Computed values

| Compound | Symmetry | Case | Theory | Volume [Å³/atom] |
|---|---|---|---|---|
| Zr₂AgNi₃In₂ | P4̄m2 | +1.5% uniaxial strain along [001] | GGA-PBEsol | 16 |
| Ta3Mo5 | Imm2 | -1% biaxial strain in the (100) plane | PET-OMat-S (machine-learned potential) | 16 |
| InB₃N₂As₂ | Pmm2 | - | HSE06+D3 | 16 |
| Ga₃Al₃N₅P | Pmm2 | - | GGA-PBEsol | 12 |